{"compound": "amorphous SiO2 slab carrying 4.1 F atoms per nm² of surface", "system": "etch step (*O)3SiF + COF2(g) → (*O)2SiF2 + *OCOF (COF2 breaking the Si-O back bond), Si site, starting coordination 1 F (1.56 Å) + 3 O (1.61, 1.62, 1.64 Å), rupture of the 1.64 Å bond, lateral cell area 1.45 nm²", "method": "HSE06-D3(BJ)//r2SCAN+rVV10 with a CCSD(T) cluster correction", "remark": "not checked against measurements; one patch of a glass that a learned potential made; one site of one small amorphous model; the surface is metastable, as it has a lower form", "binding energy of the reactant to the surface (negative if bound) [eV]": -0.32, "product energy relative to the separated reactants [eV]": -1.65}